DFT results

1. B at the coincidence interface of Ir(111) with N-terminated WC-type TaN(0001), one solute atom per 1.02 nm², matched at 16:13 surface cells, rotated by 13.9°, TaN strained by 2.7% and 2.7%: r2SCAN (remark: not checked against measurements; an idealized interface, with no sites tried inside the TaN) segregation energy from an interstitial site in bulk Ir (negative if bound) (most stable site) -1.89 eV